Hf$_{2}$VC$_{3}$ [C2/m, #12] was studied in DFT (PBEsol), where its atomic volume equals 11.1 Å3/atom.

Within EAM (force field), Fe7Pt8Ni [Cmmm] is found to have an atomic volume of 12.8 Å3/atom.

Within PET-OMat-S (machine-learned potential), HfPb [Pm$\bar{3}$m, #221] is found to have an atomic volume of 24.0 Å3/atom.

wurtzite AlP was studied in PET-OMat-S (machine-learned potential), where its atomic volume equals 20.9 Å3/atom.